Simulation summary

Compound	Symmetry	Method	Result
Ba2VF8	C2/m	r2SCAN+U	mean electron effective mass 22.00 electron masses
SrCu6Sb4	P-6, no. 174	r2SCAN	absorption of a small sphere in water (400 to 700 nm) 15 μm²/μm³; absorption of a small sphere in water (700 to 1350 nm) 5.4 μm²/μm³
ScHf3S6	C2/m, no. 12	r2SCAN	field gradient Vzz (Sc) 2.24 ×10²¹ V/m²; field gradient's asymmetry (Sc) 0.08; quadrupole coupling size (Sc) 11.9 MHz; highest NQR line (Sc) 2.55 MHz
Sr2Pd3CuAl4	P-4m2, no. 115	r2SCAN	plasma frequency 4.95 eV; rms Fermi velocity 6.04 ×10⁵ m/s; resistivity times mean free path 12.8 ×10⁻¹⁶ Ω m²; lowest plasma frequency 3.96 eV; highest plasma frequency 5.38 eV; resistivity times mean free path along best axis 10.4 ×10⁻¹⁶ Ω m²
Ca4In3Ge4	C2/m, no. 12	r2SCAN	resistivity times mean free path along worst axis 50.7 ×10⁻¹⁶ Ω m²
CrCoP	P-62m, no. 189	r2SCAN	mean Bader charge (Cr) 1.00 e; mean Bader charge (Co) -0.03 e; mean Bader charge (P) -0.97 e
Hf3VTe8	R-3m	r2SCAN+rVV10	site moments (V) 1.93 μB
La2Ir2Au	Immm, no. 71	r2SCAN	mean Bader charge (La) 1.49 e; mean Bader charge (Ir) -1.11 e; mean Bader charge (Au) -0.75 e